We ran DFT-r2SCAN on tetragonal Ca2Ni3PdP4 (P-4m2, No. 115) and found that its reflectance (450 nm) is 36 %, its reflectance (550 nm) is 53 %, its reflectance (633 nm) is 59 % and its reflectance (650 nm) is 59 %.